First-principles data

Task: estimate the WC result for Ta substituting for Mo in WMoO6 [Amm2] (1 in 4) (remark: doubtful).
Answer: net spin magnetisation per cell 0.414 μB and largest local magnetic moment (spin contribution) 0.045 μB

Task: estimate the PBE+D2 result for a neutral vacant N site in willemite-II Si3N4 [I-43d] (28-atom cell).
Answer: net spin magnetisation per cell 1 μB and largest local magnetic moment (spin contribution) 0.046 μB

Task: estimate the MS2 result for N at the O position (site 2 of 3) in Ta2O5 [Cmmm] (20% N).
Answer: net spin magnetisation per cell 1 μB and largest local magnetic moment (spin contribution) 0.253 μB

Task: estimate the AM05 result for a neutral vacant N site (site 2 of 4) in Sc3Al2GaN6 [R3] (24-atom cell) (remark: doubtful: the moment doesn't fit the electron count, so bands are partly filled on this k-mesh).
Answer: net spin magnetisation per cell 0.878 μB and largest local magnetic moment (spin contribution) 0.131 μB

Q: What does WC give for Pt at the Ag position in Ag2O [P4_2/nnm] (under -0.8% of biaxial strain in the (001) plane, 1 in 16) (remark: doubtful: the moment doesn't fit the electron count, so bands are partly filled on this k-mesh)?
A: The net spin magnetisation per cell is 0.575 μB and the largest local magnetic moment (spin contribution) is 0.194 μB.

Q: What does GGA-PBEsol give for In at the Sn position in ZnSnO3 [C2/m] (1 in 6)?
A: The net spin magnetisation per cell is 1 μB and the largest local magnetic moment (spin contribution) is 0.118 μB.

Task: estimate the GGA-PBE result for In at the Zn position (site 2 of 3) in BeZnO2 [P3m1] (11.1% In) (remark: doubtful).
Answer: net spin magnetisation per cell 0.124 μB and largest local magnetic moment (spin contribution) 0.010 μB

Task: estimate the GGA-PBE result for Cl at the Se position in SiSe2 [Ibam] (25% Cl).
Answer: net spin magnetisation per cell 1 μB and largest local magnetic moment (spin contribution) 0.227 μB

Q: What does GGA-PBEsol give for a neutral Ge interstitial in hexagonal-diamond Ge [P63/mmc] (48-atom cell) (remark: doubtful)?
A: The net spin magnetisation per cell is 0.470 μB and the largest local magnetic moment (spin contribution) is 0.074 μB.

Task: estimate the PBE+D3(BJ) result for a neutral vacant Mo site (next to 3 S and 3 Se) in ordered MoS0.5Se1.5 [P3m1] (24-atom cell) (remark: doubtful).
Answer: net spin magnetisation per cell 0.374 μB and largest local magnetic moment (spin contribution) 0.077 μB

Task: estimate the r2SCAN meta-GGA result for N at the O position (4-fold site) in ordered Sn0.5Si0.5O2 [Cmmm] (12.5% N).
Answer: net spin magnetisation per cell 1 μB

Q: What does RPBE give for the neutral P self-interstitial in ordered Al0.25In0.75P [P-43m] (32-atom cell)?
A: The net spin magnetisation per cell is 1 μB and the largest local magnetic moment (spin contribution) is 0.484 μB.

Task: estimate the GGA-PBE result for neutral interstitial F in WMo3Se4Te4 [Imm2] (24-atom cell) (remark: doubtful).
Answer: net spin magnetisation per cell 0.000 μB and largest local magnetic moment (spin contribution) 0.000 μB

Task: estimate the PBE+D3 result for N at the S position in Ga4TeSe2S [P3m1] (1 in 4) (remark: doubtful).
Answer: net spin magnetisation per cell 0.220 μB and largest local magnetic moment (spin contribution) 0.060 μB

Q: What does GGA-PBEsol give for a neutral vacant Si site (next to 1 Ge and 3 Si) in ordered Ge0.25Si0.75 [R3m] (28-atom cell) (remark: doubtful: the moment doesn't fit the electron count, so bands are partly filled on this k-mesh)?
A: The net spin magnetisation per cell is 0.666 μB and the largest local magnetic moment (spin contribution) is 0.034 μB.

Q: What does GGA-PBEsol give for Ga at the Cd position in CdZnSeTe [R3m] (1 in 7) (remark: doubtful)?
A: The net spin magnetisation per cell is 0.332 μB and the largest local magnetic moment (spin contribution) is 0.072 μB.

Q: What does r2SCAN meta-GGA give for O substituting for F in H4AsF [P63mc] (1 in 6)?
A: The net spin magnetisation per cell is 1 μB and the largest local magnetic moment (spin contribution) is 0.429 μB.

Task: estimate the WC result for a neutral vacant Se site (site 1 of 3) in ZnCr2O2Se2 [Cm] (28-atom cell).
Answer: net spin magnetisation per cell 26 μB and largest local magnetic moment (spin contribution) 3.772 μB

Task: estimate the GGA-PBE result for a neutral vacant Y site in YAl2N3 [P-3m1] (24-atom cell) (remark: doubtful: the moment doesn't fit the electron count, so bands are partly filled on this k-mesh).
Answer: net spin magnetisation per cell 2.706 μB and largest local magnetic moment (spin contribution) 0.203 μB

Task: estimate the GGA-PBE result for W at the Ta position in AlTaN2O [Cc] (1 in 6).
Answer: net spin magnetisation per cell 1 μB and largest local magnetic moment (spin contribution) 0.224 μB

Q: What does GGA-PBE give for a neutral Zn vacancy (site 3 of 5) in ZnS [Cm] (30-atom cell) (remark: doubtful)?
A: The net spin magnetisation per cell is 0.247 μB and the largest local magnetic moment (spin contribution) is 0.044 μB.

Task: estimate the WC result for a neutral Mg vacancy (site 1 of 2) in Mg4Ta2Se9 [P-3c1] (30-atom cell) (remark: doubtful: the moment doesn't fit the electron count, so bands are partly filled on this k-mesh).
Answer: net spin magnetisation per cell 0.580 μB and largest local magnetic moment (spin contribution) 0.031 μB

Task: estimate the DFT-LDA result for Si at the N position (next to 1 Ga and 3 In) in ordered In0.5Ga0.5N [P3m1] (under +0.75% of biaxial strain in the (0001) plane (on the ordered crystal's own axes), 1 in 18) (remark: doubtful).
Answer: net spin magnetisation per cell 0.166 μB and largest local magnetic moment (spin contribution) 0.024 μB

Task: estimate the PBEsol+U result for I substituting for Se in marcasite-type FeSe2 [Pnnm] (1 in 16).
Answer: net spin magnetisation per cell 17 μB and largest local magnetic moment (spin contribution) 2.470 μB